DFT results

Q: What does HSE06 give for O vacancy decorated with 2 H atoms near the (001) interface of monoclinic HfO2 on amorphous SiO2 (0.7 Å into the monoclinic HfO2 from interface 1) (remark: one site in one model; not checked against measurements)?
A: The total binding energy with respect to 2 isolated H atoms (positive = stable), with the charge state held at +2 is 4.91 eV, the total binding energy with respect to 2 isolated H atoms (positive = stable), with the charge state held at +1 is 3.84 eV, the total binding energy with respect to 2 isolated H atoms (positive = stable), with the charge state held at 0 is 5.87 eV, the binding energy (positive if bound) relative to 2 free H atoms (Fermi level at mid-gap of monoclinic HfO2) is 4.91 eV and the binding energy (positive if bound) relative to 2 free H atoms (Fermi level at the CBM of monoclinic HfO2) is 6.18 eV.